Crystal; Case; Functional; Remark; Reacting Mo-O distance at the transition state [Å]; Reacting Cl-Si distance at the transition state [Å]; Reacting Mo-Cl distance at the transition state [Å]; Reacting O-Si distance at the transition state [Å]
a-SiO₂ (4.1 OH/nm²); "reaction [C5H9O2]* + MoO2Cl2 → Cl* + [C5H9O2]MoO2Cl at a full inhibitor layer of pivalic acid (bound by tBuCOOH + OH* → C5H9O2* + H2O; 2.8 per nm²), less one molecule per cell,, 1.45 nm² of surface per supercell"; r2SCAN+rVV10; "one patch of a glass that a learned potential made; the slab has a lower form"; 2.00; 2.19; 2.69; 3.10